Q: What does r2SCAN give for Hf3ZrO8 in I-42m (+2% biaxial strain in the (001) plane) (remark: doubtful: two programs disagree under PBEsol)?
A: The hole conductivity effective mass (directional harmonic mean) is 1.449 m₀.